First-principles data

Compound & Symmetry & Method & Result \\
\hline
HfFeCo4 & F-43m & r²SCAN & elastic shear modulus 77.1 GPa; E 204 GPa; lateral contraction ratio ν 0.32; density 10.3 g cm⁻³; bulk modulus −V(∂P/∂V) 190 GPa; A^U 1.0 \\
Ti2Pd3Au2 & C2/m & r²SCAN & bare conduction-electron plasma energy Ep 3.26 eV; lowest bare plasma energy over all polarisations 2.89 eV; lowest plasmon energy ħω_pl 10.71 eV; opaque-surface solar absorptance α_sol 44 %; visible light transmittance of a 10 nm film 19 %; hyperbolic bandwidth 0.00 eV \\